Computed values

sellaite (MgF<sub>2</sub>), ε<sub>biaxial</sub> = -2.4%, strain plane (001); DFT-PBEsol; lattice constant a 4.514 Å; c-axis lattice parameter 3.106 Å [lab value: unstrained MgF2 (rutile, P42/mnm): a = 4.64, c = 3.06 Å]
NbAlPb<sub>2</sub>O<sub>6</sub> (space group Pm, #6); DFT (r2SCAN); lattice constant a 3.932 Å; lattice parameter b 7.818 Å; c-axis lattice parameter 4.003 Å
TiCaBaO<sub>4</sub> (space group I4mm, #107); DFT-PBE; lattice constant a 3.946 Å; c-axis lattice parameter 12.78 Å; crystallographic density D<sub>x</sub> 4.828 g cm⁻³; average distance from each atom to its closest neighbor 2.136 Å; average distance between Ti and its 6 nearest neighbours 1.982 Å
ordered Ga<sub>0.125</sub>Al<sub>0.875</sub>As (space group C2/m, #12); DFT-PBEsol; lattice constant a 11.90 Å; lattice parameter b 7.508 Å; c-axis lattice parameter 6.513 Å
ordered W<sub>0.5</sub>Mo<sub>0.5</sub>Te<sub>2</sub> (space group P-6m2, #187), Fe incorporated on the Mo sublattice (Fe<sub>Mo</sub>), sublattice concentration 1/4; rev-vdW-DF2; lattice constant a 3.542 Å; c-axis lattice parameter 14.02 Å; mean dopant–neighbour distance over the 6 closest atoms 2.658 Å; relative change in volume per atom -0.151 %
SrKCO<sub>3</sub>F (space group P-6m2, #187), N incorporated on the O sublattice (N<sub>O</sub>), sublattice concentration 1/18; DFT-PBEsol; lattice constant a 5.243 Å; c-axis lattice parameter 4.681 Å; average distance from the dopant site to its nearest neighbor 1.311 Å; relative change in volume per atom 0.576 %
TiZr<sub>2</sub>HfO<sub>8</sub> (space group I-4, #82); DFT-PBEsol; lattice constant a 5.013 Å; c-axis lattice parameter 10.38 Å; crystallographic density D<sub>x</sub> 6.837 g cm⁻³; average distance from each atom to its closest neighbor 1.974 Å; average distance between Zr and its 4 nearest neighbours 2.119 Å
WTe<sub>2</sub>, Re incorporated on the W sublattice (Re<sub>W</sub>) in a sheet, sublattice concentration 1/12; DFT-PBEsol; lattice constant a 3.496 Å; separation of the outermost nuclei along the surface normal 3.709 Å; mean dopant–neighbour distance over the 6 closest atoms 2.672 Å; ΔA<sub>atom</sub>/A<sub>atom</sub> 0.439 %
SnMg<sub>2</sub>SiN<sub>4</sub> (space group I-4, #82), Sb incorporated on the Si sublattice (Sb<sub>Si</sub>), sublattice concentration 1/4; DFT (LDA); lattice constant a 4.715 Å; c-axis lattice parameter 8.955 Å; relative change in volume per atom 4.241 %
Ti<sub>8</sub>C<sub>5</sub> (space group R-3m, #166); DFT (r2SCAN); lattice constant a 6.121 Å; c-axis lattice parameter 14.85 Å [lab value: a = 6.115, c = 14.9 Å (trigonal ordered)]
Ti2AgIn (space group P4mm); DFT (LDA); lattice constant a 3.283 Å; c-axis lattice parameter 6.322 Å; crystallographic density D<sub>x</sub> 7.760 g cm⁻³; average distance from each atom to its closest neighbor 2.775 Å; closest atom–atom distance 2.722 Å
SnAl<sub>6</sub>ZnN<sub>8</sub> (space group Pm, #6); DFT-PBE; lattice constant a 5.167 Å; lattice parameter b 6.372 Å; c-axis lattice parameter 5.541 Å
GaInNAs (space group P3m1, #156); DFT-PBE; lattice constant a 3.703 Å; c-axis lattice parameter 6.637 Å; crystallographic density D<sub>x</sub> 5.761 g cm⁻³; average distance from each atom to its closest neighbor 2.279 Å; closest atom–atom distance 2.188 Å
α-ThSi2-type LaSi2 (space group I41/amd); DFT-PBEsol; lattice constant a 4.279 Å; c-axis lattice parameter 13.78 Å; crystallographic density D<sub>x</sub> 5.135 g cm⁻³; average distance from each atom to its closest neighbor 2.604 Å; closest atom–atom distance 2.345 Å [lab value: a = 4.322, c = 13.86 Å (α-ThSi2 type), density 5 g/cm³ (tetragonal, ThSi2 type)]
Ta<sub>4</sub>HfC<sub>5</sub> (space group R-3m, #166), Nb incorporated on the Hf sublattice (Nb<sub>Hf</sub>), sublattice concentration 1/4; DFT (r2SCAN); lattice constant a 3.174 Å; c-axis lattice parameter 38.84 Å; mean dopant–neighbour distance over the 6 closest atoms 2.270 Å; relative change in volume per atom -0.488 %
InZnScO<sub>4</sub> (space group R3m, #160); DFT-PBE; lattice constant a 3.437 Å; c-axis lattice parameter 26.86 Å
HfSSe (space group P3m1), Ga substituting for Hf, under +1% of biaxial strain in the (0001) plane, 11.1% Ga; PBE+D3(BJ); lattice constant a 3.692 Å; c-axis lattice parameter 5.840 Å; mean dopant–neighbour distance over the 6 closest atoms 2.580 Å; relative change in volume per atom -1.028 %
Al<sub>2</sub>NP (space group P3m1, #156), Sn incorporated on the P sublattice (Sn<sub>P</sub>), with 25% tin and -2% equibiaxial strain parallel to (0001) in the ordered crystal's frame; DFT-PBEsol; lattice constant a 3.390 Å; c-axis lattice parameter 6.210 Å; mean dopant–neighbour distance over the 4 closest atoms 2.688 Å; relative change in volume per atom 6.368 %
Al<sub>2</sub>Ga<sub>3</sub>InN<sub>6</sub> (space group P3m1, #156), C incorporated on the N sublattice (C<sub>N</sub>) (site 3 of 6), sublattice concentration 1/18; DFT-PBE; lattice constant a 3.237 Å; c-axis lattice parameter 16.00 Å; mean dopant–neighbour distance over the 4 closest atoms 2.074 Å; relative change in volume per atom 0.382 %
Fe3Si (space group Fm-3m), Ge substituting for Si, 1 in 8; DFT-PBEsol; lattice constant a 5.546 Å; mean dopant–neighbour distance over the 8 closest atoms 2.430 Å; relative change in volume per atom 0.792 %
P2-CoNaO<sub>2</sub> (space group P6<sub>3</sub>/mmc, #194), Pb incorporated on the Na sublattice (Pb<sub>Na</sub>), 25% Pb substitution; DFT-PBE; lattice constant a 2.966 Å; c-axis lattice parameter 11.19 Å; mean dopant–neighbour distance over the 6 closest atoms 2.797 Å; relative change in volume per atom 9.801 %
ordered Sn<sub>0.5</sub>Ge<sub>0.5</sub>O<sub>2</sub> (space group P2<sub>1</sub>/c, #14); DFT-PBEsol; lattice constant a 4.908 Å; lattice parameter b 4.911 Å; c-axis lattice parameter 4.930 Å; crystallographic density D<sub>x</sub> 7.149 g cm⁻³; average distance from each atom to its closest neighbor 1.920 Å; cell angle beta (conventional cell) 93.36 deg
Nb<sub>2</sub>TiCN<sub>2</sub> (space group I4mm, #107); DFT-PBE; lattice constant a 3.111 Å; c-axis lattice parameter 13.16 Å; crystallographic density D<sub>x</sub> 7.136 g cm⁻³; average distance from each atom to its closest neighbor 2.154 Å; closest atom–atom distance 2.074 Å
InSc<sub>2</sub>N<sub>3</sub> (space group I4/mmm, #139), C incorporated on the N sublattice (C<sub>N</sub>) (next to 4 In and 2 Sc), sublattice concentration 1/15; DFT-PBE; lattice constant a 3.230 Å; c-axis lattice parameter 13.99 Å; mean dopant–neighbour distance over the 6 closest atoms 2.304 Å; relative change in volume per atom 0.757 %